{"compound": "KMnF3", "space_group": "I4/mcm", "system": "Cr substituting for Mn, 1 in 8", "method": "MS-PBEl", "total magnetization of the cell [μB]": 1, "maximum local spin moment [μB]": 4.581}
{"compound": "KHBr2", "space_group": "P63/mmc", "system": "neutral H vacancy, 32-atom cell", "method": "GGA-PBEsol", "total magnetization of the cell [μB]": 1, "maximum local spin moment [μB]": 0.404}
{"compound": "RbSbS2", "space_group": "#2", "system": "neutral rubidium vacancy (site 1 of 2), supercell size: 32 atoms", "method": "SOGGA", "total magnetization of the cell [μB]": 1.002, "maximum local spin moment [μB]": 0.130}
{"compound": "V2O5", "space_group": "#2", "system": "yttrium dopant on a vanadium site (5-fold site), 1/8 substitution", "method": "optB86b-vdW+U", "total magnetization of the cell [μB]": 0.000, "maximum local spin moment [μB]": 0.031}
{"compound": "Mn2CoAl", "space_group": "F-43m", "system": "In substituting for Al, 1 in 8", "method": "r2SCAN+rVV10", "total magnetization of the cell [μB]": 64, "maximum local spin moment [μB]": 3.655}
{"compound": "Na5NpO6", "space_group": "#12", "system": "neutral sodium vacancy (site 2 of 3), supercell size: 36 atoms", "method": "HSE", "total magnetization of the cell [μB]": 1, "maximum local spin moment [μB]": 0.137}
{"compound": "CaNi4O8", "space_group": "#166", "system": "phosphorus dopant on an oxygen site (site 2 of 2), with 12.5% phosphorus", "method": "r²SCAN", "total magnetization of the cell [μB]": 1}
{"compound": "Fr2PdSe2", "space_group": "#71", "system": "chlorine dopant on a selenium site, 1/14 substitution", "method": "GGA-PBEsol", "total magnetization of the cell [μB]": 0.994, "maximum local spin moment [μB]": 0.206}